Simulation summary

Q: What does DFT-LDA give for NbVIr₂ (P4/mmm, No. 123)?
A: The computed energy gap is 0.0 eV.

Task: estimate the DFT-LDA result for the (100) surface of MoGeSi (P4/nmm) (6.8 Å film).
Answer: computed energy gap 0.0 eV

Q: What does r2SCAN-L give for Sc4Nb4BiAs3 (Amm2)?
A: The computed energy gap is 0.0 eV.

Task: estimate the r2SCAN meta-GGA result for Ba₂Pt₄InSn (101̄0) (P3̄m1, No. 164) (4.0 Å thick layer).
Answer: computed energy gap 0.0 eV

Task: estimate the HSE12s result for CaAuAs (P6̄m2, No. 187).
Answer: computed energy gap 0.0 eV

Q: What does r2SCAN+D3(BJ)-ATM give for Rb₂PdSSe (100) (Cmc2₁, No. 36) (7.4 Å thick layer)?
A: The computed energy gap is 0.8 eV.

Task: estimate the HSE06 hybrid DFT result for the (110) surface of Co3Zn (P4/mmm) (3.6 Å film).
Answer: computed energy gap 0.0 eV

Q: What does HSE06 hybrid DFT give for Sc₅Sb₄Te (I4/m, No. 87)?
A: The computed energy gap is 0.0 eV.

Q: What does DFT-LDA give for a (010) film of Ni2SnSb (about 10 Å thick (on the ordered crystal's own axes))?
A: The computed energy gap is 0.0 eV.

Q: What does optPBE-vdW give for Sc₆Al₂O (Fm3̄m, No. 225)?
A: The computed energy gap is 0.0 eV.

Task: estimate the vdW-DF result for Sc2Pt2Se7 (Fd-3m).
Answer: computed energy gap 0.0 eV

Task: estimate the HSE06 hybrid DFT result for WPt₅ (101̄0) (R32, No. 155) (5.5 Å thick layer).
Answer: computed energy gap 0.0 eV